Calculations on GaNiDy3S7 (P63) with r²SCAN yield an effective mass of electrons of 5.70 m₀. Calculations on NpRb2S4 (I4/mmm) with r2SCAN+rVV10 yield an effective mass of electrons of 5.10 m₀.